## Ca2Li5Al2 [P4/mmm]
rSCAN results
remark: doubtful
density of states within about 0.2 eV of the Fermi energy: 0.480 states/eV per atom